Computed values

According to HSE06 (partly with r2SCAN force constants) + T-matrix and Boltzmann transport, Au on Ga's site in ZnInGaO4 [R3m] (ordered model, neutral, 1e20 defects/cm³, 300 K, relaxation-time approximation) (remark: the same calculation in r2SCAN missed its lab check; the real, disordered material conducts heat much less well) has a cutoff phonon mean free path for 50% accumulation of κ_lat of 190 nm.